## amorphous In-Ga-Zn oxide (In:Ga:Zn = 3:2:1), In atom (bonded to 5 O; to 6 O without the defect; 3.09 Å from the defect) at interstitial H (charge -1; as a hydroxyl; nearest metals Ga at 2.3 Å, Ga at 2.5 Å, In at 2.6 Å, In at 3.1 Å and In at 3.2 Å)
r2SCAN results
remark: such values missed their lab check, which had only other elements; a learned potential made the glass; metals trap two of the electrons, and in HSE06 such forms are almost never as stable as charge +1; includes a lasting rearrangement of the glass
¹¹⁵In C_Q: -347 MHz
asymmetry parameter η of the electric field gradient tensor: 0.60

## amorphous multicomponent oxide with In, Ga and Zn cations in a mole ratio of 2:1:3, In atom (bonded to 6 O; 3.94 Å from the defect) at interstitial H (charge -1; as a hydroxyl; nearest metals Zn at 2.5 Å, Zn at 2.6 Å, Zn at 2.6 Å, Ga at 2.7 Å and In at 2.7 Å)
r2SCAN results
remark: such values missed their lab check, which had only other elements; a learned potential made the glass; it may ionize in a larger cell; metals trap two of the electrons, and in HSE06 such forms are almost never as stable as charge +1
¹¹⁵In C_Q: -216 MHz
asymmetry parameter η of the electric field gradient tensor: 0.65

## amorphous In2O3 (a-In2O3), In atom (neighbours O at 2.09, 2.23, 2.24, 2.34 and 2.58 Å; H at 1.83 Å; nearest metal In at 3.19 Å; 1.83 Å from the defect) at an O vacancy with one H 3.3 Å away (charge -1; as H on metal; the missing O was bonded to 3 In; the metals nearest to the vacant site are In at 1.4 Å, In at 1.9 Å, In at 2.3 Å, In at 3.1 Å and In at 3.8 Å)
LAK on r2SCAN geometries results
remark: such values missed their lab check, which had only other elements; a learned potential made the glass; metals trap two of the electrons, and in HSE06 such forms are almost never as stable as charge +1; the sign means little, as η is near 1
¹¹⁵In C_Q: 319 MHz
asymmetry parameter η of the electric field gradient tensor: 0.90

## amorphous In-Zn-O with In:Zn = 5:1, In atom (bonded to 4 O at 2.03 to 2.12 Å), melt-quench model no. 7, without defects
r2SCAN results
remark: such values missed their lab check, which had only other elements; a learned potential made the glass
¹¹⁵In C_Q: 307 MHz
asymmetry parameter η of the electric field gradient tensor: 0.41

## amorphous multicomponent oxide with In, Ga and Zn cations in a mole ratio of 4:1:1, In atom (bonded to 5 O; 3.99 Å from the defect) at an O vacancy (charge 0; the missing O was bonded to 4 In; nearest metals In at 2.0 Å, In at 2.1 Å, In at 2.5 Å, In at 2.7 Å and Ga at 3.4 Å)
HSE06 on r2SCAN geometries results
remark: such values missed their lab check, which had only other elements; a learned potential made the glass
¹¹⁵In C_Q: 327 MHz

## amorphous In-Zn oxide (In:Zn = 2:1), In atom (neighbours O at 2.12, 2.16, 2.16 and 2.20 Å; H at 1.82 Å; nearest metal In at 3.24 Å; 1.82 Å from the defect) at an O vacancy holding two H (charge 0; as two H on metals; the missing O was bonded to 4 In; nearest metals In at 1.7 Å, In at 2.4 Å, In at 2.4 Å, In at 2.8 Å and Zn at 3.7 Å)
LAK on r2SCAN geometries results
remark: such values missed their lab check, which had only other elements; a learned potential made the glass; includes a lasting rearrangement of the glass
¹¹⁵In C_Q: 196 MHz
asymmetry parameter η of the electric field gradient tensor: 0.69

## amorphous InGaZnO4 of low density (5.24 g/cm³), In atom (bonded to 6 O; to 5 O without the defect; 3.41 Å from the defect) at an O vacancy with one H 2.6 Å away (charge -1; as H on metal; the missing O was bonded to 2 In and 2 Zn; the metals nearest to the vacant site are In at 1.6 Å, In at 2.0 Å, Zn at 2.2 Å, Zn at 2.3 Å and Ga at 3.4 Å)
r2SCAN results
remark: such values missed their lab check, which had only other elements; a learned potential made the glass; metals trap two of the electrons, and in HSE06 such forms are almost never as stable as charge +1; the sign means little, as η is near 1
¹¹⁵In C_Q: -246 MHz
asymmetry parameter η of the electric field gradient tensor: 0.94

## amorphous In-Ga oxide (In:Ga = 1:2), In atom (bonded to 4 O; to 6 O without the defect; 3.30 Å from the defect) at interstitial H (charge -1; as a hydroxyl; nearest metals Ga at 2.5 Å, In at 2.6 Å, Ga at 2.8 Å, In at 2.9 Å and Ga at 2.9 Å)
LAK on r2SCAN geometries results
remark: such values missed their lab check, which had only other elements; a learned potential made the glass; metals trap two of the electrons, and in HSE06 such forms are almost never as stable as charge +1; includes a lasting rearrangement of the glass
¹¹⁵In C_Q: -333 MHz

## amorphous In-Ga-Zn oxide (In:Ga:Zn = 3:1:1), In atom (bonded to 5 O; 3.19 Å from the defect) at an O vacancy (charge +2; the missing O was bonded to 2 In and 1 Ga; nearest metals Ga at 2.1 Å, In at 2.2 Å, In at 2.3 Å, In at 3.2 Å and Zn at 3.3 Å)
LAK on r2SCAN geometries results
remark: such values missed their lab check, which had only other elements; a learned potential made the glass; includes a lasting rearrangement of the glass
¹¹⁵In C_Q: 152 MHz

## amorphous In-Zn-O with In:Zn = 1:1, In atom (bonded to 6 O; 2.72 Å from the defect) at an O vacancy holding two H (charge +2; as one H on metal and a hydroxyl; the missing O was bonded to 3 In and 1 Zn; nearest metals Zn at 1.8 Å, In at 2.2 Å, In at 2.3 Å, In at 2.8 Å and In at 3.0 Å)
r2SCAN results
remark: such values missed their lab check, which had only other elements; a learned potential made the glass
¹¹⁵In C_Q: -171 MHz
asymmetry parameter η of the electric field gradient tensor: 0.63

## amorphous In-Ga-O with In:Ga = 1:1, In atom (bonded to 5 O; to 6 O without the defect; 4.00 Å from the defect) at an O vacancy (charge +2; the missing O was bonded to 2 In and 2 Ga; nearest metals Ga at 2.0 Å, Ga at 2.1 Å, In at 2.4 Å, In at 2.5 Å and Ga at 3.2 Å)
HSE06 on r2SCAN geometries results
remark: such values missed their lab check, which had only other elements; a learned potential made the glass
¹¹⁵In C_Q: -313 MHz

## amorphous multicomponent oxide with In, Ga and Zn cations in a mole ratio of 1:1:4, In atom (neighbours O at 2.15, 2.19, 2.19, 2.24 and 2.38 Å; H at 1.85 Å; nearest metal Ga at 3.10 Å; 1.85 Å from the defect) at an O vacancy holding one H (charge -1; as H on metal; the missing O was bonded to 1 In and 2 Zn; nearest metals Zn at 1.6 Å, Zn at 1.8 Å, In at 1.8 Å, Zn at 2.8 Å and In at 2.9 Å)
r2SCAN results
remark: such values missed their lab check, which had only other elements; a learned potential made the glass; metals trap two of the electrons, and in HSE06 such forms are almost never as stable as charge +1; the sign means little, as η is near 1
¹¹⁵In C_Q: 250 MHz
asymmetry parameter η of the electric field gradient tensor: 0.95

## amorphous In-Zn-O with In:Zn = 1:2, In atom (with a share of the trapped electrons; neighbours O at 2.18, 2.18 and 2.24 Å; nearest metal Zn at 2.56 Å; 1.91 Å from the defect) at an O vacancy holding one H (charge -1; as H on metal; the missing O was bonded to 2 In and 2 Zn; nearest metals Zn at 1.9 Å, In at 1.9 Å, Zn at 2.4 Å, In at 2.6 Å and Zn at 3.0 Å)
HSE06 on r2SCAN geometries results
remark: such values missed their lab check, which had only other elements; a learned potential made the glass; it may ionize in a larger cell; metals trap two of the electrons, and in HSE06 such forms are almost never as stable as charge +1
¹¹⁵In C_Q: 438 MHz
asymmetry parameter η of the electric field gradient tensor: 0.51

## amorphous multicomponent oxide with In, Ga and Zn cations in a mole ratio of 1:1:2, In atom (bonded to 5 O; 3.92 Å from the defect) at interstitial H (charge -1; as a hydroxyl; nearest metals Zn at 2.5 Å, Zn at 2.6 Å, Ga at 2.7 Å, In at 2.9 Å and Zn at 3.0 Å)
HSE06 on r2SCAN geometries results
remark: such values missed their lab check, which had only other elements; a learned potential made the glass; metals trap two of the electrons, and in HSE06 such forms are almost never as stable as charge +1; includes a lasting rearrangement of the glass; the sign means little, as η is near 1
¹¹⁵In C_Q: -310 MHz

## amorphous multicomponent oxide with In, Ga and Zn cations in a mole ratio of 2:1:1, In atom (bonded to 6 O; to 5 O without the defect; 3.57 Å from the defect) at an O vacancy with one H 2.6 Å away (charge -1; as H on metal; the missing O was bonded to 2 In and 2 Zn; the metals nearest to the vacant site are Zn at 1.6 Å, In at 1.9 Å, In at 2.1 Å, Zn at 2.5 Å and Zn at 3.5 Å)
LAK on r2SCAN geometries results
remark: such values missed their lab check, which had only other elements; a learned potential made the glass; metals trap two of the electrons, and in HSE06 such forms are almost never as stable as charge +1; the sign means little, as η is near 1
¹¹⁵In C_Q: 121 MHz

## amorphous multicomponent oxide with In, Ga and Zn cations in a mole ratio of 2:3:1, In atom (bonded to 5 O at 2.07 to 2.33 Å), melt-quench model no. 4, without defects
HSE06 on r2SCAN geometries results
remark: such values missed their lab check, which had only other elements; a learned potential made the glass
¹¹⁵In C_Q: 224 MHz

## amorphous In-Ga-Zn oxide (In:Ga:Zn = 10:1:1), In atom (bonded to 5 O; 2.64 Å from the defect) at interstitial H (charge +1; as a hydroxyl; nearest metals In at 2.6 Å, Ga at 2.7 Å, In at 2.7 Å, In at 3.3 Å and In at 3.4 Å)
LAK on r2SCAN geometries results
remark: such values missed their lab check, which had only other elements; a learned potential made the glass; includes a lasting rearrangement of the glass; the sign means little, as η is near 1
¹¹⁵In C_Q: 200 MHz

## amorphous multicomponent oxide with In, Ga and Zn cations in a mole ratio of 2:1:2, In atom (bonded to 6 O; 3.73 Å from the defect) at an O vacancy holding one H (charge -1; as H on metal; the missing O was bonded to 1 In, 1 Ga and 1 Zn; nearest metals Ga at 1.5 Å, Zn at 1.9 Å, In at 2.0 Å, Zn at 3.4 Å and Zn at 3.7 Å)
HSE06 on r2SCAN geometries results
remark: such values missed their lab check, which had only other elements; a learned potential made the glass; it may ionize in a larger cell; metals trap two of the electrons, and in HSE06 such forms are almost never as stable as charge +1
¹¹⁵In C_Q: 188 MHz

## amorphous In-Ga-O with In:Ga = 3:1, In atom (bonded to 6 O; 3.95 Å from the defect) at an O vacancy holding one H (charge +1; as H on metal; the missing O was bonded to 3 In and 1 Ga; nearest metals In at 2.0 Å, In at 2.4 Å, Ga at 2.5 Å, In at 2.6 Å and In at 2.8 Å)
r2SCAN results
remark: such values missed their lab check, which had only other elements; a learned potential made the glass; includes a lasting rearrangement of the glass; the sign means little, as η is near 1
¹¹⁵In C_Q: 185 MHz
asymmetry parameter η of the electric field gradient tensor: 0.91

## amorphous In-Ga-O with In:Ga = 2:1, In atom (bonded to 5 O at 2.07 to 2.22 Å), melt-quench model no. 3, without defects
HSE06 on r2SCAN geometries results
remark: such values missed their lab check, which had only other elements; a learned potential made the glass
¹¹⁵In C_Q: -169 MHz

## amorphous In-Zn-O with In:Zn = 1:3, In atom (bonded to 5 O; 3.36 Å from the defect) at an O vacancy (charge +2; the missing O was bonded to 2 In and 2 Zn; nearest metals Zn at 2.3 Å, Zn at 2.4 Å, In at 2.5 Å, In at 2.6 Å and Zn at 2.9 Å)
LAK on r2SCAN geometries results
remark: such values missed their lab check, which had only other elements; a learned potential made the glass
¹¹⁵In C_Q: 176 MHz

## amorphous multicomponent oxide with In, Ga and Zn cations in a mole ratio of 1:3:2, In atom (bonded to 6 O at 2.07 to 2.32 Å), melt-quench model no. 8, without defects
r2SCAN results
remark: such values missed their lab check, which had only other elements; a learned potential made the glass
¹¹⁵In C_Q: -195 MHz
asymmetry parameter η of the electric field gradient tensor: 0.78

## amorphous multicomponent oxide with In, Ga and Zn cations in a mole ratio of 4:2:3, In atom (bonded to 5 O; 3.53 Å from the defect) at an O vacancy holding one H (charge -1; as H on metal; the missing O was bonded to 1 In, 1 Ga and 1 Zn; nearest metals Ga at 1.8 Å, Zn at 2.5 Å, In at 2.6 Å, Zn at 3.0 Å and In at 3.5 Å)
r2SCAN results
remark: such values missed their lab check, which had only other elements; a learned potential made the glass; it may ionize in a larger cell; metals trap two of the electrons, and in HSE06 such forms are almost never as stable as charge +1
¹¹⁵In C_Q: -182 MHz
asymmetry parameter η of the electric field gradient tensor: 0.85

## amorphous In-Zn-O with In:Zn = 1:5, In atom (bonded to 5 O and 1 H; to 6 O without the defect; 2.38 Å from the defect) at an O vacancy holding two H (charge +2; as one H on metal and a hydroxyl; the missing O was bonded to 2 In and 2 Zn; nearest metals Zn at 1.8 Å, In at 2.4 Å, In at 2.4 Å, Zn at 2.8 Å and Zn at 3.6 Å)
r2SCAN results
remark: such values missed their lab check, which had only other elements; a learned potential made the glass
¹¹⁵In C_Q: 231 MHz
asymmetry parameter η of the electric field gradient tensor: 0.73